Calculated properties

orthorhombic Ag2Br2CdI2 (Pmn21, no. 31); r2SCAN+rVV10; 4p-projected electron count per Br site in the occupied bands 5.6; occupied Br 4p band center relative to the valence band maximum -2.63 eV
monoclinic AgGeY2 (P21/m, no. 11); DFT-r2SCAN; 4d-projected electron count per Y site in the occupied bands 2.0; DOS-weighted average of E − EF over occupied Y 4d states -2.03 eV; 4d-projected electron count per Ag site in the occupied bands 9.7; DOS-weighted average of E − EF over occupied Ag 4d states -5.52 eV; 4s-projected electron count per Ge site in the occupied bands 1.4; DOS-weighted average of E − EF over occupied Ge 4s states -8.66 eV
tetragonal Sc4Se3Sn (I4/mmm, no. 139); DFT-r2SCAN; 3d-projected electron count per Sc site in the occupied bands 1.9; DOS-weighted average of E − EF over occupied Sc 3d states -3.04 eV; 5s-projected electron count per Sn site in the occupied bands 1.4; DOS-weighted average of E − EF over occupied Sn 5s states -8.10 eV; 5p-projected electron count per Sn site in the occupied bands 3.4; DOS-weighted average of E − EF over occupied Sn 5p states -2.34 eV
CuP4Se3I (Cmce); r2SCAN+rVV10; 3d-projected electron count per Cu site in the occupied bands 9.7; occupied Cu 3d band center relative to the valence band maximum -2.16 eV; 3p-projected electron count per P site in the occupied bands 3.2; 4p-projected electron count per Se site in the occupied bands 4.2; 5p-projected electron count per I site in the occupied bands 5.5; occupied I 5p band center relative to the valence band maximum -2.13 eV
orthorhombic CoCr3N (Cmcm, no. 63); DFT-r2SCAN; 3d-projected electron count per Cr site in the occupied bands 4.9; DOS-weighted average of E − EF over occupied Cr 3d states -2.27 eV; 3d-projected electron count per Co site in the occupied bands 7.8; DOS-weighted average of E − EF over occupied Co 3d states -2.24 eV; 2p-projected electron count per N site in the occupied bands 4.2; DOS-weighted average of E − EF over occupied N 2p states -5.83 eV
rhombohedral Ga3GeNa3O8 (R-3m, no. 166); DFT-r2SCAN; 4p-projected electron count per Ge site in the occupied bands 1.0; occupied Ge 4p band center relative to the valence band maximum -3.61 eV; 2p-projected electron count per O site in the occupied bands 5.0; occupied O 2p band center relative to the valence band maximum -1.86 eV
tetragonal La2NiRh3Sb4 (P-4m2, no. 115); DFT-r2SCAN; 5d-projected electron count per La site in the occupied bands 2.2; DOS-weighted average of E − EF over occupied La 5d states -2.43 eV; 4f-projected electron count per La site in the occupied bands 0.2; DOS-weighted average of E − EF over occupied La 4f states -1.68 eV; 3d-projected electron count per Ni site in the occupied bands 8.9; DOS-weighted average of E − EF over occupied Ni 3d states -1.56 eV
orthorhombic CsEuTe3Zn (Cmcm, no. 63); r2SCAN+rVV10; 5p-projected electron count per Cs site in the occupied bands 6.0; DOS-weighted average of E − EF over occupied Cs 5p states -8.25 eV; 5d-projected electron count per Eu site in the occupied bands 1.8; 4f-projected electron count per Eu site in the occupied bands 6.6; DOS-weighted average of E − EF over occupied Eu 4f states -0.61 eV; 3d-projected electron count per Zn site in the occupied bands 10
Ir3S4 (C2/m); DFT-r2SCAN; 5d-projected electron count per Ir site in the occupied bands 7.7; DOS-weighted average of E − EF over occupied Ir 5d states -3.01 eV; 3p-projected electron count per S site in the occupied bands 4.3; DOS-weighted average of E − EF over occupied S 3p states -5.19 eV
cubic AmCl6Fr2K (Fm-3m, no. 225); r2SCAN+rVV10; 3p-projected electron count per K site in the occupied bands 6.0; occupied K 3p band center relative to the valence band maximum -12.32 eV; 6d-projected electron count per Am site in the occupied bands 1.9; 5f-projected electron count per Am site in the occupied bands 6.3; occupied Am 5f band center relative to the valence band maximum -0.63 eV; 3p-projected electron count per Cl site in the occupied bands 5.6
tetragonal Ag9Al2Sn (P4/mmm, no. 123); DFT-r2SCAN; 5p-projected electron count per Sn site in the occupied bands 3.2; DOS-weighted average of E − EF over occupied Sn 5p states -3.35 eV
orthorhombic AsCa5Sb2 (Pnma, no. 62); r2SCAN+rVV10; 5s-projected electron count per Sb site in the occupied bands 1.8; occupied Sb 5s band center relative to the valence band maximum -9.06 eV; 5p-projected electron count per Sb site in the occupied bands 4.9; occupied Sb 5p band center relative to the valence band maximum -2.15 eV; 4s-projected electron count per As site in the occupied bands 1.8; occupied As 4s band center relative to the valence band maximum -10.58 eV